Simulation summary

At the HSE06+D3(BJ) level, monoclinic indium monoselenide shows a computed lowest direct bandgap of 1.719 eV. Experimentally, InSe (layered) has a smallest direct gap of 1.42 eV (optical).